First-principles data

Compound & Case & Theory & Remark & Open-circuit LA velocity along c, vL^D [km s⁻¹] \\
\hline
wurtzite Al₀.₆₇Sc₀.₃₃N alloyed with Ga at 25% of the cation sites & fully relaxed, single Al₂₀Sc₁₆Ga₁₂N₄₈ SQS & r2SCAN & - & 8.06 \\
wurtzite AlN with B on 8.33% of the cation sites & (0001) film at 0% biaxial strain, one quasi-random Al44B4N48 cell & r2SCAN & not checked against measurements & 11.23 \\
wurtzite AlN alloyed with Nd at 25% of the cation sites & fully relaxed, single Al₃₆Nd₁₂N₄₈ SQS & LDA & - & 7.74 \\
zirconium-doped wurtzite Zn₀.₆₇Mg₀.₃₃O (4.17% of the cation sites) with 4.17% compensating cation vacancies & fully relaxed, single Zn₂₈Mg₁₆Zr₂O₄₈ SQS & PBEsol & not checked against measurements & 5.66 \\
wurtzite GaN alloyed with Er at 8.33% of the cation sites & fully relaxed, single Ga₄₄Er₄N₄₈ SQS & r2SCAN+rVV10 & not checked against measurements & 7.32 \\
wurtzite polymorph of AlN with 2.08 vacancies per 100 cation sites charge-balanced by 2.08 vacancies per 100 N sites & variable-cell relaxation to zero stress, Al₄₇N₄₇ supercell & PBEsol & - & 10.38 \\
wurtzite AlN alloyed with Lu at 33.3% of the cation sites & fully relaxed, single Al₃₂Lu₁₆N₄₈ SQS & LDA & - & 6.48 \\
wurtzite-structure AlN with an overall cation-site In fraction of 25% and the dopants filling adjacent cation layers along c in turn & variable-cell relaxation to zero stress, Al₃₆In₁₂N₄₈ supercell & r2SCAN+rVV10 & - & 9.30 \\
wurtzite Al0.67Sc0.33N with Si on 6.25% of the cation sites and compensating vacancies on 2.08% of the cation sites & stress-free, one quasi-random Al28Sc16Si3N48 cell & HSE06 & - & 8.67 \\
wurtzite AlN with In on 8.33% of the cation sites and Lu on 8.33% of the cation sites & stress-free, one quasi-random Al40In4Lu4N48 cell & r2SCAN+rVV10 & - & 8.89 \\
wurtzite AlN with 6.25% Zn and 2.08% Mo on the cation sublattice & fully relaxed, single Al₄₄Zn₃MoN₄₈ SQS & LDA & - & 10.12 \\
wurtzite AlN alloyed with Y at 33.3% of the cation sites & (0001) thin film under -1% biaxial strain, one quasirandom Al₃₂Y₁₆N₄₈ supercell & r2SCAN+rVV10 & not checked against measurements & 8.10 \\